First-principles data

BP (P63/mmc) by r²SCAN+rVV10 -> lattice constant a 3.199 Å, density 1.980 g/cm³, mean distance to the nearest neighbour 1.847 Å, shortest distance from P to its first shell of neighbours 1.847 Å, longest distance from P to its first shell of neighbours 1.847 Å; vs experimental value: BP (F-43m): density = 2.9 g/cm³
CsKNH5 (Cm) by HSE06 hybrid DFT -> calculated band gap 4.23 eV
C20H14N2 (P-1), at 1 GPa by r²SCAN+D3(BJ) -> electron effective mass 2.52 electron masses
YSc4InN6 (P2/m), on the lattice of YSc4GaN6 by mBJ -> calculated smallest direct gap 1.462 eV
Mn2Cl2BrI (R3m), +1% uniaxial strain along [0001] by r²SCAN+rVV10 -> volume 26.4 Å³ per atom
Cu2ZnSiS3Te (Cc) by r2SCAN meta-GGA (remark: doubtful: it includes the strain energy of another functional's geometry) -> energy relative to the Cm order with 50% unlike pairs 23.53 meV/atom
IrCsS₂ (#160) by HSE06 hybrid DFT -> electron effective mass 0.45 electron masses
CaSn$_2$O$_5$ (calcium tin oxide) (C2/c) by HSE06 hybrid DFT -> calculated smallest direct gap 3.313 eV, hole mass (harmonic mean over directions) 1.980 m_e
cubic TiF$_3$ by r2SCAN meta-GGA -> elastic Debye temperature 498.7 K
Ga4AlAsSb4 (Imm2) by r2SCAN meta-GGA -> formation energy -0.26 eV per atom
intermetallic Sr$_2$RuPdZn (Imm2) by vdW-DF2 -> calculated band gap 0.00 eV
ordered Cu$_2$CdSn$_{0.5}$Si$_{0.5}$SSe$_3$ (Cm), +3% strain along [001], no Poisson relaxation by SevenNet-l3i5 (machine-learned potential) -> energy relative to the unstrained cell 5.509 meV/atom, uniaxial stress, positive in tension 2.472 GPa
La8Sb3As2S3 (C2/m), -1% uniaxial strain along [001] by DFT (PBEsol) -> density of states within about 0.4 eV of the Fermi level 0.380 states/eV per atom, energy relative to the unstrained cell 0.724 meV/atom, uniaxial stress, positive in tension -0.780 GPa
ScSi$_2$ (scandium silicide) (Cmcm) by rSCAN -> density of states within about 0.2 eV of the Fermi level 0.363 states/eV per atom
intermetallic TiNb$_2$Ru$_4$Al (R$\bar{3}$m) by r2SCAN meta-GGA -> volume 14.8 Å³ per atom
Cu$_2$ZnSnS$_4$ (copper zinc tin sulfide) (I$\bar{4}$), (110) biaxial strain, ε = +0.8% by HSE06 hybrid DFT -> lattice constant c 10.96 Å, density 4.478 g/cm³, mean distance to the nearest neighbour 2.351 Å, shortest distance from Sn to its first shell of neighbours 2.418 Å, longest distance from Sn to its first shell of neighbours 2.423 Å; vs experimental value: unstrained Cu2ZnSnS4 (kesterite, I-4): density = 4.56 g/cm³; unstrained Cu2ZnSnS4 (tetragonal, I-4): c = 10.868 Å